rev-vdW-DF2 run on cyclo[CH2CH2CH2CH2CH2] adsorbed on Rh(111) (remark: this method missed its lab check) finished: adsorption energy (negative if bound) = -0.64 eV, formation energy (against CH4(g) and H2(g)) = 2.82 eV
ωB97M-V//r2SCAN+rVV10 run on (3-aminopropyl)triethoxysilane adsorbed on α-cristobalite SiO2(101) with 4.9 single silanols per nm², adsorbed without dissociation, 0.61/nm² (remark: the same calculation in r2SCAN+rVV10 missed its lab check) finished: adsorption energy (negative if bound) = -1.54 eV
RPBE//rev-vdW-DF2 run on Mo(C6H6)2 adsorbed on the Mo/N-terminated (001) surface of β-Mo2N (remark: the same calculation in rev-vdW-DF2 missed its lab check) finished: adsorption energy (negative if bound) = 0.26 eV, formation energy (against Mo(s), CH4(g) and H2(g)) = 16.11 eV
RPBE-D3//r2SCAN+rVV10 run on hexafluoroacetylacetone (enol) adsorbed on bare Ge(100), with buckled dimers (p(2×2)), coverage 0.78 per nm², intact (remark: the same calculation in r2SCAN+rVV10 missed its lab check) finished: adsorption energy (negative if bound) = -1.05 eV
RPBE//rev-vdW-DF2 run on CO2(ads) on Mo5Si3(110) with Si termination (remark: the same calculation in rev-vdW-DF2 missed its lab check) finished: adsorption energy (negative if bound) = 0.21 eV, formation energy (against H2O(g), CH4(g) and H2(g)) = 2.23 eV
rev-vdW-DF2//r2SCAN+rVV10 run on SiMe3Cl adsorbed on a free sheet of graphene, coverage 0.77 per nm², intact (remark: not checked against measurements) finished: adsorption energy (negative if bound) = -0.36 eV
RPBE//rev-vdW-DF2 run on Al(Me-amd)(C2H5)2 adsorbed on Al/Ir-terminated IrAl(110), Me-amd: N,N'-dimethylacetamidinate (remark: the same calculation in rev-vdW-DF2 missed its lab check) finished: adsorption energy (negative if bound) = -0.02 eV, formation energy (against Al(s), CH4(g), NH3(g) and H2(g)) = 7.54 eV
ωB97M-V//r2SCAN+rVV10 run on CoCp(CO)2 adsorbed on fluorinated monoclinic HfO2(-111), with 18.3 F per nm², adsorbed without dissociation, 0.76/nm² (remark: not checked against measurements; the surface is metastable, as it has a lower form; a bond of the surface opens) finished: adsorption energy (negative if bound) = -0.82 eV
optB88-vdW//rev-vdW-DF2 run on AlCl3(ads) on RuAl(100) with Al termination (remark: the same calculation in rev-vdW-DF2 missed its lab check) finished: adsorption energy (negative if bound) = -2.57 eV, formation energy (against Al(s), HCl(g) and H2(g)) = -5.86 eV
ωB97M-V//r2SCAN+rVV10 run on NH2/α-Al2O3(0001) adsorption system, fluorinated surface with 15.3 bridging fluorine atoms/nm², adsorbed without dissociation, 0.73/nm² (remark: not checked against measurements) finished: adsorption energy (negative if bound) = -0.14 eV
RPBE-D3//r2SCAN+rVV10 run on TiI4 adsorbate on NH2/NH-terminated β-Si3N4(0001) (6.0 NH2 nm⁻², 6.0 NH nm⁻²), adsorbed without dissociation, 0.67/nm² (remark: not checked against measurements; a bond of the surface opens) finished: adsorption energy (negative if bound) = -0.77 eV
RPBE//rev-vdW-DF2 run on H2O* on Br-precovered Mo(110), 6.2 Br nm⁻², in-plane cell area 1.12 nm² (remark: the same calculation in rev-vdW-DF2 missed its lab check on clean surfaces) finished: adsorption energy (negative if bound) = -0.18 eV, change in adsorption energy from the clean surface (positive if weaker) = 0.11 eV